Computed values

TaC(100) contact to α-In2Se3 monolayer (octahedral In down); r²SCAN+rVV10 with HSE06 band edges (remark: the sheet didn't stay whole; this method failed a lab check: a barrier's change between two contacts, against spectra); Schottky barrier Φn -0.452 eV; Schottky barrier Φp 1.99 eV
cubic Co2MnSi(111) on a trigonal TiS2(0001) substrate; r²SCAN+rVV10 with HSE06 band edges (remark: this method failed a lab check: a barrier's change between two metals on one substrate); Schottky barrier Φn 0.23 eV; Schottky barrier Φp 0.38 eV
WS2 monolayer covered by Al0.7Si0.3O1.65; r²SCAN with hybrid band edges (remark: a learned potential made the glass; this method failed its lab check); conduction band offset (Al0.7Si0.3O1.65 relative to WS2) 1.896 eV; valence band offset (barrier for holes) 3.88 eV
TaB–GaAs(110) interface; r²SCAN with HSE06 band edges (remark: this method failed its lab check); Schottky barrier Φn 0.52 eV; Schottky barrier Φp 0.71 eV
MoTe2 monolayer covered by Hf0.6Sc0.4O1.8; r²SCAN with hybrid band edges (remark: a learned potential made the glass; this method failed its lab check); conduction band offset (Hf0.6Sc0.4O1.8 relative to MoTe2) 2.076 eV; valence band offset (barrier for holes) 2.625 eV
hexagonal Ti(10-10) on a monoclinic CaTiSiO5(100) substrate; r²SCAN+rVV10 with HSE06 band edges (remark: this method failed a lab check: a barrier's change between two metals on one substrate); Schottky barrier Φn 0.33 eV; Schottky barrier Φp 4.41 eV
cubic ScSe(100) on an orthorhombic NdScO3(001) substrate; r²SCAN+rVV10 with HSE06 band edges (remark: this method failed a lab check: a barrier's change between two metals on one substrate; 4f levels left out); Schottky barrier Φn 2.28 eV; Schottky barrier Φp 3.84 eV
ZrSi–H-terminated diamond(111) interface; r²SCAN with HSE06 band edges (remark: this method failed its lab check); Schottky barrier Φn 4.12 eV; Schottky barrier Φp 1.17 eV
Re(0001) contact to InSe monolayer; r²SCAN+rVV10 with HSE06 band edges (remark: the sheet didn't stay whole; this method failed a lab check: a barrier's change between two contacts, against spectra); Schottky barrier Φn 0.738 eV; Schottky barrier Φp 1.674 eV
NbRh–AlSb(001) interface; r²SCAN with HSE06 band edges (remark: this method failed its lab check); Schottky barrier Φn 0.92 eV; Schottky barrier Φp 0.65 eV
interstitial Cl at the NiSi2(001)/Si(001) interface, 1.69 x 10^14 cm^-2; r²SCAN (remark: another sort of site lies lower; a lone dopant may differ; an idealized interface; this method failed its lab check); n-type SBH 0.46 eV; ΦBp 0.32 eV
Ir–InGaAs2(110) interface; r²SCAN with HSE06 band edges (remark: this method failed a lab check: a barrier's change between two contacts on one III–V crystal; this method failed a lab check: a barrier's change between two nitrides or other such compounds on Si or Ge); Schottky barrier Φn -0.20 eV; Schottky barrier Φp 0.72 eV
YRh5 on Si(001); r²SCAN with HSE06 band edges (remark: this method failed its lab check); Schottky barrier Φn 0.59 eV; Schottky barrier Φp 0.53 eV
WC–4H-SiC(000-1) interface; r²SCAN with HSE06 band edges (remark: this method failed its lab check); Schottky barrier Φn 0.90 eV; Schottky barrier Φp 2.24 eV [measured: WC on SiC: Schottky barrier for holes 1.81 eV (p-type, CVD WC); WC on SiC (4H): Schottky barrier for electrons 1.12 eV (as-deposited contact, average, forward I-V)]
PdSi(001)/Si(111) contact; r²SCAN (remark: an idealized interface; this method failed its lab check); n-type SBH 0.53 eV; ΦBp 0.25 eV
Pm-3n V3Ge(100) on Fd-3m MgIn2S4(100); r²SCAN+rVV10 with HSE06 band edges (remark: this method failed a lab check: a barrier's change between two metals on one substrate); Schottky barrier Φn 0.31 eV; Schottky barrier Φp 2.42 eV
ZrB2–InGaP2(110) interface; r²SCAN with HSE06 band edges (remark: this method failed a lab check: a barrier's change between two contacts on one III–V crystal; this method failed a lab check: a barrier's change between two nitrides or other such compounds on Si or Ge); Schottky barrier Φn 0.76 eV; Schottky barrier Φp 0.97 eV
TiB2–InAlAs2(001) interface; r²SCAN with HSE06 band edges (remark: this method failed a lab check: a barrier's change between two contacts on one III–V crystal; this method failed a lab check: a barrier's change between two nitrides or other such compounds on Si or Ge); Schottky barrier Φn 0.50 eV; Schottky barrier Φp 0.86 eV
orthorhombic Fe3Al2Si4(001) on a rhombohedral Tl2O(0001) substrate; r²SCAN+rVV10 with HSE06 band edges (remark: this method failed a lab check: a barrier's change between two metals on one substrate); Schottky barrier Φn -0.24 eV; Schottky barrier Φp 1.20 eV
rhombohedral Ti8C5(0001) on a rhombohedral MoS2(0001) substrate; r²SCAN+rVV10 with HSE06 band edges (remark: this method failed a lab check: a barrier's change between two metals on one substrate); Schottky barrier Φn 0.53 eV; Schottky barrier Φp 0.88 eV
Pb–InP(001) interface; r²SCAN with HSE06 band edges (remark: this method failed a lab check: a barrier's change between two contacts on one III–V crystal; this method failed a lab check: a barrier's change between two nitrides or other such compounds on Si or Ge); Schottky barrier Φn 0.59 eV; Schottky barrier Φp 0.75 eV
P4/mbm Nb3B2(100) on Pm-3m Ca3SnO(110); r²SCAN+rVV10 with HSE06 band edges (remark: this method failed a lab check: a barrier's change between two metals on one substrate); Schottky barrier Φn 0.46 eV; Schottky barrier Φp -0.22 eV
ZrPt3–β-Ga2O3(100) interface; r²SCAN with HSE06 band edges (remark: this method failed its lab check); Schottky barrier Φn 0.14 eV; Schottky barrier Φp 4.04 eV
HfW2–6H-SiC(0001) interface; r²SCAN with HSE06 band edges (remark: this method failed its lab check); Schottky barrier Φn 0.87 eV; Schottky barrier Φp 2.04 eV